Computed values

Compound; System; Method; E_vac − EF [eV]
PtAuSn8; (010) film, about 12 Å thick (on the ordered crystal's own axes), with Ge for the outermost Sn; r²SCAN+rVV10+SOC; 4.46